Computed values

Calculations on B3N2As in P-6m2 with rev-vdW-DF2 yield a density of 3.349 g/cm³, a mean distance to the nearest neighbour of 1.787 Å, a lattice constant a of 2.553 Å, a lattice constant c of 23.79 Å and a mean distance from the As site to its 3 nearest neighbours of 2.415 Å. Calculations on tetragonal cesium lithium lead bromide CsLiPb2Br6 in P4/mmm with HSE06@PBE yield a calculated smallest direct gap of 2.175 eV. Calculations on cinnabar-type CdTe (+1.5% biaxial strain in (0001), no Poisson relaxation) with MACE-MPA-0 (machine-learned potential) yield an energy relative to the unstrained cell of 3.625 meV/atom and a mean in-plane stress, positive in tension of 1.165 GPa. With mBJ, we obtain for rhombohedral bismuth aluminum iron oxide Bi2AlFeO6 in R3 (ε = +3% along [0001], all other strain components zero) (remark: not the ground state) a largest spin moment on one atom of 4.118 μB. Calculations on orthorhombic tantalum sulfide Ta3S2 in Aem2 (+3% equibiaxial strain in (100)) with rVV10 yield a calculated band gap of 0.00 eV. With SevenNet-0 (machine-learned potential), we obtain for tetragonal NbRuCoAl intermetallic in P4mm (-0.8% equibiaxial strain in (001)) (remark: doubtful: it relaxed to a cell whose proportions differ from the given one's by over 8%; without LO-TO splitting) a highest zone-center phonon of 315 cm-1. With vdW-DF-cx, we obtain for monoclinic Sc2GeHfO7 in Cm an electron effective mass of 1.57 m_e. Calculations on Ba2ZrSnO6 in P4/mmm (+0.5% uniaxial strain along [100]) with r²SCAN yield a volume of 14.6 Å³/atom. Calculations on tetragonal PbCdSSe in P4/mmm with LAK (remark: doubtful: it includes the strain energy of another functional's geometry) yield a formation energy of -0.62 eV/atom. Calculations on InGa5P6 in Cm with GGA-PBE yield a lattice constant a of 20.47 Å, a lattice constant b of 3.931 Å, a lattice constant c of 6.477 Å, a density of 4.137 g/cm³, a mean distance to the nearest neighbour of 2.393 Å and a β of the conventional cell of 90.00 °. With GGA-PBEsol, we obtain for rhombohedral La2CoNi intermetallic in R3m (pressurized to 6 GPa) a calculated band gap of 0.00 eV. With MEAM (force field), we obtain for orthorhombic MnCoNi2 intermetallic in Pmm2 a lowest optical phonon at the zone centre (negative if imaginary) of 96.80 cm⁻¹.